When a 2D sheet of ZrMo2O8 (zirconium molybdate) (P-3m1) (3-layer-thick film) is calculated with PBE+D3(BJ), the theoretical band gap is 3.16 eV. When a (11-20)-oriented surface of ordered Mg0.5Cd0.5Se (R3m) (10.8-Å-thick slab) is calculated with r2SCAN+rVV10, the VBM depth below vacuum is 6.20 eV. We ran RPBE on a (1 0 0)-oriented surface of ordered Ta0.5Nb0.5As0.5P0.5 (Imm2) (5.1-Å-thick slab) (remark: doubtful: it includes the strain energy of another functional's geometry) and found that its E_surf is 2.25 J/m2. When Ta2Nb3N5 (C2) is calculated with DFT (PBE), the lattice parameter a is 10.59 Å, the lattice parameter b is 5.118 Å, the c-axis lattice parameter is 4.135 Å, the theoretical density is 10.79 g/cm³, the mean NN distance is 2.230 Å and the conventional unit cell angle β is 102.6 °.